Simulation summary

The etch step (*N)3SiF + HF(g) → (*N)2SiF2 + *NH (HF breaking the Si-N back bond) on amorphous Si3N4 with 4.3 NH2 and 4.3 NH per nm² (at the Si that starts bonded to F at 1.61, N at 1.74, N at 1.74 and N at 1.75 Å, whose 1.75 Å bond breaks, 1.16 nm² cell) was studied in rev-vdW-DF2//r2SCAN+rVV10 (remark: r2SCAN+rVV10 missed its lab check on barriers; a proton is already shared or passed in the adsorbed state; its edge-sharing tetrahedra may be unusually reactive; one patch of a glass that a learned potential made; one site of one small amorphous model; the surface is metastable, as it has a lower form), where its ΔE‡ relative to the adsorbed reactants equals 1.97 eV.

The reaction CBr4(g) → CBr3* + Br* (dissociative adsorption) at two atoms of one trimer (bare As and bare As) on clean GaAs(111)B-2×2 (1.66 nm² cell) was studied in rev-vdW-DF2//r2SCAN+rVV10 (remark: r2SCAN+rVV10 missed its lab check on barriers; a structure isn't fully relaxed; the path was followed in a higher electronic state), where its forward reaction barrier from the adsorbed state equals 1.21 eV, its transition-state energy relative to the separated reactants equals 0.69 eV, its barrier for the reverse reaction equals 1.54 eV and its max(Ej − Ei) over all states i and later states j of the reaction path equals 1.21 eV.

The etch step (*Si)SiCl3 + H(g) → *Si• + SiHCl3(g) (H• breaking the last Si-Si back bond; once the site has reacted with 2 Cl2) on Si₀.₅Ge₀.₅(100) (2×1) reconstruction with one Cl on each atom of the dimers (starting site geometry: one Si bound to Cl (2.05 Å), Cl (2.06 Å), Cl (2.06 Å) and Si (2.46 Å), cell area: 1.22 nm²) was studied in HSE06-D3(BJ)//r2SCAN+rVV10 (remark: this method missed its lab check on barriers; includes the strain of a crowded layer; one random arrangement of the alloy; semilocal DFT tends to lower or remove radicals' barriers; the saddle covers only part of the step), where its intrinsic barrier from the adsorbed state equals 0.37 eV, its transition-state energy relative to the separated reactants equals 0.34 eV, its reverse barrier from the adsorbed products equals 3.73 eV and its overall barrier including desorption (largest rise from any state to a later one) equals 0.39 eV.

Within rev-vdW-DF2//r2SCAN+rVV10, the etch step (*O)2(*SiCl)SiCl + Cl(g) → (*O)2SiCl2 + *SiCl• (Cl• breaking the Si-Si dimer bond; O inserted in two of its back bonds) on Si(100)-(2×1), with one Cl on each dimer atom (1.18 nm² cell) (remark: r2SCAN+rVV10 missed its lab check on barriers; a lower path may exist; semilocal DFT tends to lower or remove radicals' barriers) is found to have an intrinsic barrier from the adsorbed state of 0.29 eV.

Within RPBE//r2SCAN+rVV10, the reaction Sn-O-H* + HfCl4 → Sn-O-HfCl3* + HCl (next cycle's ligand exchange; following O-H* + SnCl4 → O-SnCl3* + HCl and then O-SnCl3* + H2O → O-SnCl2(OH)* + HCl and then O-SnCl2(OH)* + H2O → O-SnCl(OH)2* + HCl and then O-SnCl(OH)2* + H2O → O-Sn(OH)3* + HCl; the grafted Sn is bonded to one O and one OH of the surface) on alpha-cristobalite SiO₂ (101) surface, single silanol coverage 4.9 /nm² (1.63 nm² surface cell) (remark: r2SCAN+rVV10 missed its lab check on barriers; a lower path may exist; the starting surface has a lower form) is found to have a forward reaction barrier from the adsorbed state of 1.23 eV and an overall energy barrier including desorption (largest rise from any state to a later one) of 1.23 eV.

The reaction SnCl3* + H* → SnCl2* + HCl(g) (elimination from an adsorbed fragment; the group's Cl leaves with the other site's H) at the two atoms of one dimer (Ge-SnCl3 and Ge-H) on otherwise hydrogen-terminated Ge(001) 2x1 surface (2.56 nm² surface cell) was studied in HSE06-D3(BJ)//r2SCAN+rVV10 (remark: not checked against measurements; no saddle was found; the path's product lies well above the lowest; the surface rearranged as it relaxed), where its ΔE‡ equals 2.22 eV.

Within RPBE//r2SCAN+rVV10, the ligand transfer F* + SiHCl(CH3)2 → H* + SiFCl(CH3)2, which hands H to a top Hf atom (originally bonded to 6 F) on non-crystalline HfF₄ (1.39 nm² surface cell) (remark: r2SCAN+rVV10 missed its lab check on barriers; one site of one small amorphous model) is found to have an intrinsic barrier from the adsorbed state of 1.16 eV, a transition-state energy relative to the separated reactants of 1.33 eV, a reverse barrier from the adsorbed products of 0.14 eV and an overall barrier including desorption (largest rise from any state to a later one) of 1.33 eV.

The reaction C (second layer) + Si (top layer) → C (top layer) + Si (second layer) (direct exchange between the top two layers; the two bonded atoms swap places directly, with no adatom or vacancy to help) on clean Si(001)-2×1 (2.36 nm² cell) was studied in r2SCAN+rVV10 (remark: not checked against measurements; a bare dimer is flat rather than buckled in some state; a structure isn't fully relaxed; its electronic state is in doubt; the reference surface relaxed to a lower form), where its ΔE‡ equals 1.84 eV.

Within RPBE//r2SCAN+rVV10, the reaction O-H* + SiH3(NiPr2) → O-SiH3* + HNiPr2 (first ligand exchange) on hydroxylated In₂O₃ (bixbyite) (111), 3.4 bridging OH/nm^2 (1.78 nm² surface cell) (remark: r2SCAN+rVV10 missed its lab check on barriers; a barrierless path may exist; a lower path may exist; the saddle may be that of another motion) is found to have a forward reaction barrier from the adsorbed state of 0.54 eV, a transition-state energy relative to the separated reactants of 0.81 eV and a reverse barrier from the adsorbed products of 0.59 eV.

The reaction OH* + EtOH → OEt* + H2O (surface group's replacement) on hydroxylated (0001) surface of wurtzite-type ZnO, bearing 5.6 bridging OH groups per square nanometre (1.08 nm² surface cell) was studied in HSE06-D3(BJ)//r2SCAN+rVV10 (remark: not checked against measurements; a barrierless path may exist; a higher saddle may lie on the way; a lower path may exist; the polar slab has an unscreened field; the product isn't quite the equation's; the saddle covers only a later part of the step), where its activation energy from the start of the reaction path equals 0.08 eV, its transition-state energy relative to the separated reactants equals -1.24 eV and its overall energy barrier including desorption (largest rise from any state to a later one) equals 1.15 eV.

The etch step *HfCl + HCl(g) → *HfCl-Cl + H (on 1 O), where Cl is shared with Hf (HCl splitting its H-Cl bond; once the site has reacted with 1 HCl) on clean m-HfO₂(001) (1.06 nm² surface cell) was studied in RPBE//r2SCAN+rVV10 (remark: not checked against measurements; the surface is metastable, as it has a lower form), where its intrinsic barrier from the adsorbed state equals 0.28 eV, its transition-state energy relative to the separated reactants equals 0.46 eV, its reverse activation barrier, Ea,rev equals 0.62 eV and its largest cumulative energy rise between any state and a later one on the reaction pathway equals 0.46 eV.

The ligand transfer F* + SiBr(CH3)3 → Br* + SiF(CH3)3, which hands Br to a top Ga atom (originally bonded to 3 F and 2 O) on fluorinated β-Ga2O3(010), with 11.6 F per nm² (1.37 nm² cell) was studied in HSE06-D3(BJ)//r2SCAN+rVV10 (remark: r2SCAN+rVV10 missed its lab check on barriers; the surface is metastable, as it has a lower form), where its intrinsic barrier from the adsorbed state equals 0.51 eV, its transition-state energy relative to the separated reactants equals -0.54 eV and its reverse barrier from the adsorbed products equals 0.92 eV.

The ligand transfer F* + Sn(acac)2 → acac* + SnF(acac), which hands acac to a top Al atom (originally bonded to 5 F) on non-crystalline AlF₃ (1.39 nm² surface cell) was studied in RPBE//r2SCAN+rVV10 (remark: r2SCAN+rVV10 missed its lab check on barriers; a higher saddle may lie on the way; a lower path may exist; one site of one small amorphous model; the barrier may be largely the molecule's release from another site; the saddle may be that of another motion), where its intrinsic barrier from the adsorbed state equals 2.97 eV, its transition-state energy relative to the separated reactants equals 2.04 eV and its reverse barrier from the adsorbed products equals 2.24 eV.

The reaction PH3(g) + Cl* → PH2* + HCl(g) (exchange with a surface group; the molecule's H atom bonds to the surface group's Cl atom, and the rest of the molecule stays on the surface) at a surface Ga atom on otherwise clean GaP(001)-2×4 with mixed dimers (a neighbouring P bears H, 2.36 nm² cell) was studied in RPBE//r2SCAN+rVV10 (remark: not checked against measurements; a lower path may exist; the barrier may be largely the molecule's release from another site), where its barrier height ΔE‡ referenced to the adsorbed reactant state equals 1.22 eV, its transition-state energy relative to the separated reactants equals 1.01 eV, its reverse barrier from the adsorbed products equals 0.28 eV and its overall energy barrier including desorption (largest rise from any state to a subsequent one) equals 1.22 eV.

The etch step (*AsH)(*Br)2GaBr → the surface without it + GaBr3(g) (GaBr3 leaving; once the site has reacted with 3 HBr) on In₀.₅Ga₀.₅As (110) surface, no adsorbates (1.46 nm² surface cell) was studied in ωB97M-V//r2SCAN+rVV10 (remark: not checked against measurements; no saddle was found; the alloy is an ordered stand-in), where its kinetic barrier equals 1.67 eV.

Within ωB97M-V//r2SCAN+rVV10, the etch step *TiF + HF(g) → *TiF-F + H (on 1 O) (HF splitting its H-F bond) on fluorinated anatase TiO2(001), with 4.7 terminal F per nm² (1.28 nm² cell) (remark: not checked against measurements; a higher saddle may lie on the way; the saddle covers only a later part of the step) is found to have an intrinsic barrier from the adsorbed state of 0.39 eV, a transition-state energy relative to the separated reactants of -0.15 eV and a largest cumulative energy rise between any state and a later one on the reaction pathway of 0.39 eV.

The reaction Ga(C2H5)3(g) → Ga(C2H5)2* + C2H5* (dissociative adsorption; Ga(C2H5)2 goes to the P atom and C2H5 to the In atom) at two top atoms that face each other across a trough (bare In and bare P) on clean InP(110) (1.47 nm² cell) was studied in HSE06-D3(BJ)//r2SCAN+rVV10 (remark: r2SCAN+rVV10 missed its lab check on barriers), where its forward reaction barrier from the adsorbed state equals 0.10 eV, its transition-state energy relative to the separated reactants equals -1.58 eV, its barrier for the reverse reaction equals 0.06 eV and its max(Ej − Ei) over all states i and later states j of the reaction path equals 0.10 eV.

The reaction Ta-O + H2S → Ta-SH + H-O of one molecule with one Ta-O bond in non-crystalline Ta₂O₅ (at one Ta–O–Ta linkage of 133°, 1.94 Å breaking bond selected for a low-energy final state, target Ta bonded to 6 O, leaving O to 2 Ta) was studied in r2SCAN on r2SCAN+rVV10 geometries (remark: barely checked against measurements; a learned potential made the glass; other bonds change too; probably about 0.2 eV too low, to judge by coupled cluster on molecules; the search is unsure in glasses with a metal; includes the molecule's move from another atom, where it may react more easily; the attacked bond doesn't fully break; a higher saddle may lie on the way), where its activation energy Ea from the lowest-energy pre-reaction state at the bond equals 3.60 eV.

Within r2SCAN+rVV10, the reaction BH3(g) + Cl* → BH2* + HCl(g) (exchange with a surface group; the two bonds swap partners) at a surface Sn atom next to Ge on Cl-passivated Ge(001)-(2×1) (2.56 nm² surface cell) (remark: not checked against measurements; the saddle covers only part of the step) is found to have a forward reaction barrier from the adsorbed state of 0.79 eV, a transition-state energy relative to the separated reactants of 0.19 eV and an overall energy barrier including desorption (largest rise from any state to a later one) of 0.84 eV.

Within rev-vdW-DF2//r2SCAN+rVV10, the ligand transfer Cl* + H(Me2amd) → Me2amd* + HCl (Me2amd = N,N'-dimethylacetamidinate), which hands Me2amd to the added Co atom (originally bonded to 4 Cl) on CoCl₂(101̄4) plus one CoCl₂ unit (1.49 nm² surface cell) (remark: r2SCAN+rVV10 missed its lab check on barriers) is found to have an intrinsic barrier from the adsorbed state of 1.56 eV, a transition-state energy relative to the separated reactants of -0.47 eV, a reverse barrier from the adsorbed products of 0.52 eV and an overall barrier including desorption (largest rise from any state to a later one) of 1.56 eV.

Within RPBE//r2SCAN+rVV10, the etch step *YF2 + *O + HF(g) + HF(g) → *YF2-F + *O-H + HF(g) (HF splitting its H-F bond over YF2 and O, with a second HF as the proton's relay) on fluorinated bixbyite Y2O3(111), with 3.1 bridging F per nm² (1.94 nm² cell) (remark: not checked against measurements; a barrierless path may exist; a higher saddle may lie on the way; no saddle was found) is found to have an activation energy relative to the start of the reaction path of 0.73 eV.

The ligand transfer O* + SO2Cl2 → O-SO2Cl* + Cl*, which hands Cl to a top Sc atom (originally bonded to 5 O) on bare bixbyite Sc2O3(111) (1.67 nm² cell) was studied in HSE06-D3(BJ)//r2SCAN+rVV10 (remark: not checked against measurements; the ligand ends on another atom), where its intrinsic barrier from the adsorbed state equals 0.56 eV, its transition-state energy relative to the separated reactants equals -0.48 eV, its reverse activation barrier, Ea,rev equals 3.06 eV and its largest cumulative energy rise between any state and a later one on the reaction pathway equals 0.56 eV.

The etch step (*As)2(*AsBr)InBr → the surface without it + InBr(g) (InBr leaving; once the site has reacted with 1 Br2) on InAs (110) surface, no adsorbates (1.57 nm² surface cell) was studied in HSE06-D3(BJ)//r2SCAN+rVV10 (remark: not checked against measurements; the products lie above the transition state; the saddle covers only part of the step), where its kinetic barrier equals 2.29 eV and its overall barrier including desorption (largest rise from any state to a later one) equals 2.84 eV.

Within r2SCAN+rVV10, the etch step CF4(g) → CF2 (on 1 N) + 2 F (each on 1 Al), with the surface's Al-N formed, and Al-N parted (CF4 breaking its C-F bond) on bare (101̄0)-oriented AlN substrate (0.93 nm² surface cell) (remark: not checked against measurements; a lower path may exist; crowded by its periodic images) is found to have a ΔE‡ relative to the adsorbed reactants of 1.05 eV, a transition-state energy relative to the separated reactants of 0.67 eV, a reverse activation barrier of 6.21 eV and an overall forward barrier (maximum energy rise between any two states in reaction order) of 1.05 eV.

The etch step *SnF2 + HCl(g) → *SnF2-Cl + H (on 1 O) (HCl splitting its H-Cl bond) on fluorinated r-SnO₂(110) with 4.7 terminal F and 4.7 μ-F per nm² (one Sn whose initial neighbour distances are O 2.02, O 2.02, O 2.03, O 2.03, F 2.08, F 2.08 Å, in a 1.29 nm² cell) was studied in rev-vdW-DF2//r2SCAN+rVV10 (remark: not checked against measurements; may be too low, as electrons may enter the slab's coarsely sampled conduction band; sensitive to the slab's thickness), where its ΔE‡ relative to the adsorbed reactants equals 1.32 eV and its overall forward barrier (maximum energy rise between any two states in reaction order) equals 1.32 eV.

Within RPBE//r2SCAN+rVV10, the reaction N2H4(g) → N2H3* + H* (dissociative adsorption; N2H3 goes to the In adatom and H to the N rest atom) at an adatom and the nearest rest atom (bare In and bare N) on InN (0001̄) surface, 2×2, In adatoms, otherwise adsorbate-free (1.30 nm² surface cell) (remark: r2SCAN+rVV10 missed its lab check on barriers) is found to have a forward reaction barrier from the adsorbed state of 0.27 eV, a transition-state energy relative to the separated reactants of -0.47 eV and a barrier for the reverse reaction of 1.40 eV.

Within ωB97M-V//r2SCAN+rVV10, the ligand transfer F* + B(CH3)3 → CH3* + BF(CH3)2, which hands CH3 to a top Mg atom (originally bonded to 5 F) on (110) facet of MgF₂ (1.58 nm² surface cell) (remark: r2SCAN+rVV10 missed its lab check on barriers; a lower path may exist) is found to have an intrinsic barrier from the adsorbed state of 2.25 eV, a transition-state energy relative to the separated reactants of 1.45 eV and a reverse barrier from the adsorbed products of 0.27 eV.

Within ωB97M-V//r2SCAN+rVV10, the ligand transfer F* + AlCl(CH3)2 → CH3* + AlFCl(CH3), which hands CH3 to the added Zr atom (originally bonded to 6 F) on β-ZrF₄(100) slab with one ZrF₄ unit added (1.54 nm² surface cell) (remark: r2SCAN+rVV10 missed its lab check on barriers; a higher saddle may lie on the way; a lower path may exist; a surface atom is also pulled from its site) is found to have an intrinsic barrier from the adsorbed state of 1.11 eV, a transition-state energy relative to the separated reactants of -0.51 eV and a reverse barrier from the adsorbed products of 0.89 eV.

The reaction Si-H + NH3 → Si-NH2 + H2 of one molecule with one Si-H bond in a-Si:H with C_H = 10 at.% (simulation cell: H₁₂Si₁₀₈) (for a typical Si–H bond of 1.5 Å, d(Si–H) = 1.50 Å and d(Si–Si) = 2.33, 2.35, 2.48 Å at the attacked Si, departing H coordinated to 1 Si) was studied in rev-vdW-DF2 on r2SCAN+rVV10 geometries (remark: barely checked against measurements; a learned potential made the glass; other bonds change too; probably about 0.2 eV too low, to judge by coupled cluster on molecules; the highest of 2 saddles; the molecule is no longer intact at the start), where its activation energy Ea from the lowest-energy pre-reaction state at the bond equals 0.50 eV.

The reaction C2H2(g) → C2H2* (addition to dangling bonds; one C atom bonds to the bare site) at a bare C atom on otherwise H-covered diamond(110) (a neighbouring C bears H, 1.07 nm² cell) was studied in HSE06-D3(BJ)//r2SCAN+rVV10 (remark: r2SCAN+rVV10 missed its lab check on barriers), where its barrier height ΔE‡ referenced to the adsorbed reactant state equals 0.56 eV, its transition-state energy relative to the separated reactants equals 0.32 eV, its activation energy of the backward reaction equals 0.88 eV and its overall barrier Eb (biggest climb from any state to a downstream state in the energy diagram) equals 0.56 eV.